First-principles data

DFT (PBEsol) gives rhombohedral AlRuBi₂O₆ in R3̄ (+1.5% (0001) biaxial strain, out-of-plane dimension fixed) a calculated band gap of 0.0 eV.

r2SCAN meta-GGA predicts that cubic AgZn in Fd3̄m has a calculated band gap of 0.0 eV. In experiments on AgZn (phase not stated), the band gap is 0 eV (metallic, no gap).

ωB97X gives monoclinic Y₃Ca₃As₂PS₃ in Cm a calculated band gap of 5.3 eV.

DFT (PBEsol) gives tetragonal Fe₂Ca₃O₅F₂ in I4/mmm a calculated band gap of 0.0 eV.